| Crystal | System | Method | Remark | Core-level W 4f7/2 binding energy (from the Fermi level, calibrated to one measured line) [eV] | Core-level W 4f7/2 binding-energy shift (relative to the substrate's own line) [eV] |
|---|---|---|---|---|---|
| adsorbate-free W(110) | surface W atom (bonded to 10 W, and to C of the adsorbate; level with the adsorbate-free surface's top heavy atom) beside intact adsorbed Ru(EtCp)2, coverage 0.88 per nm² | RPBE ΔSCF on r²SCAN+rVV10 geometries | its lab check passed, but had no case like this; partly dissociated, with a bond stretched by over 18% | 31.18 | -0.21 |